{"formula": "amorphous Al2O3 with 7.2 OH/nm²", "case": "reaction benzotriazole → C6H4N3* + H* (by N-H scission), A = 1.11 nm², P = 10 Pa", "xc": "transition-state theory on ωB97M-V//r2SCAN+rVV10", "remark": "r2SCAN+rVV10 missed its lab check on sticking probabilities; a higher saddle may lie on the way; includes a surface proton's move; one patch of a glass that a learned potential made; other bonds change too; the product can fall back, so it assumes a further step that takes 1 s; the slab has a lower form; with estimated vibrations", "log10 of the net rate per site in s⁻¹ at 150 °C, for this reaction in the absence of competing ones": -5.0, "log10 of the net rate per site in s⁻¹ at 250 °C, for this reaction in the absence of competing ones": -4.8, "log10 of the net rate per site in s⁻¹ at 350 °C, for this reaction in the absence of competing ones": -6.4, "log10 of the net rate per site in s⁻¹ at 450 °C, for this reaction in the absence of competing ones": -7.5}